Calculated properties

crystal	symmetry	case	functional	result
Mg3Ga2	Immm	-	DFT-r2SCAN	resistivity–mean free path product along the worst axis 16.1 ×10⁻¹⁶ Ω m²
CaSc2S4	Cmcm	-	DFT-r2SCAN	shortest Sc–S bond length 2.51 Å; shortest Ca–S bond length 2.75 Å
Ni(NH2SO3)2·4H2O	P-1	-	r2SCAN+U+rVV10 shifted to the HSE06 gap	RI at 589 nm (vibration direction 28° from a) 1.56; principal refractive index at 589 nm (23° from b) 1.59; index of refraction at 589 nm for light polarized 19° from the c-axis 1.60
Li3Pd3Al2	R3m	-	DFT-r2SCAN	absorption cross section per unit volume of a small sphere in water from 400 to 700 nm 32 μm²/μm³; absorption cross section per unit volume of a small sphere in water from 700 to 1350 nm 2.5 μm²/μm³
Nb5VRu6	Immm	-	DFT-r2SCAN	CIELAB lightness L* 83; CIE a* -1; b* value 1; CIE 1976 a,b chroma 1
Rb3NaTe2	Ibam	-	r2SCAN+rVV10	average atomic basin volume of rubidium from Bader analysis 33.0 Å³; average atomic basin volume of sodium from Bader analysis 11.3 Å³; average atomic basin volume of tellurium from Bader analysis 69.3 Å³
C11H6O4	P-1	-	r2SCAN+rVV10	n(C 2p) per atom summed over filled states 2.6; carbon 2p band centre (filled states only, valence band top at zero) -5.19 eV; n(H 1s) per atom summed over filled states 0.7; hydrogen 1s band centre (filled states only, valence band top at zero) -5.58 eV; n(O 2p) per atom summed over filled states 4.5; oxygen 2p band centre (filled states only, valence band top at zero) -4.20 eV
Ag7MnF12	P-1	-	r2SCAN+U	magnetic moment at the Mn site 2.59 Bohr magnetons
Y3CoSi3	C2/m	-	DFT-r2SCAN	Y 4d contribution to N(EF) in states per eV per Y atom 0.71; Co 3d contribution to N(EF) in states per eV per Co atom 0.58; Si 3p contribution to N(EF) in states per eV per Si atom 0.20
SrCuAgSn2	I-4m2	-	DFT-r2SCAN	CIELAB lightness L* 72; CIE a* 2; b* value -10; CIE 1976 a,b chroma 10
Ga2Al2Sb2O9	Pbam	Sb-121 Mossbauer data	DFT-r2SCAN	Sb Mössbauer shift δ (w.r.t. InSb) -4.51 mm/s; Mössbauer quadrupole coupling of antimony 16.32 mm/s; principal EFG component Vzz at the Sb site -37.2 ×10²¹ V/m²; asymmetry parameter η of the Sb EFG tensor 0.05
Rb2AuBr	Cmcm	-	r2SCAN+rVV10	Au–Au nearest-neighbor distance 2.96 Å; shortest Rb–Br bond length 3.32 Å